Computed values

Calculations on Mo3NbTi2 (Cmmm, orthorhombic) (-2.4% biaxial strain in the (001) plane) with MACE-MPA-0 (machine-learned potential) yield a strain energy of 17.33 meV atom⁻¹ and an average in-plane stress (σ_xx + σ_yy)/2 (tensile > 0) of -7.356 GPa.